Simulation summary

crystal, symmetry, system, method, result
monoclinic Sr7ScRh8Te8O48, C2, -, r²SCAN, bulk modulus 111 GPa
monoclinic SrSn(PO4)2, C2/c, -, HSE06, net moment 0.00 μB per atom
tetragonal BeCdGe2P4, I-42m, -, HSE06, energy of formation -0.20 eV per atom
cubic Ta3Zn2N, P4132, -, r²SCAN, volume 14.0 Å³ per atom
orthorhombic Eu2InGe, Pbcm, -, r²SCAN+rVV10, net moment 3.58 μB per atom
tetragonal BaRu2B2, I4/mmm, -, r²SCAN, density 6.63 g/cm³; energy above competing phases -37 meV/atom; cohesive energy 5.75 eV/atom; states at Fermi level 0.49 per eV per atom
tetragonal Zn2TiO4, P4322, "start: r²SCAN, carriers: electrons", "G0W0 from r²SCAN, with spin-orbit coupling where it matters, at 300 K", density-of-states mass of the electrons by G0W0 1.93 mₑ
BiSc6S4, Cmcm, -, r²SCAN+rVV10, density 4.70 g/cm³; energy above competing phases 18 meV/atom; cohesive energy 5.39 eV/atom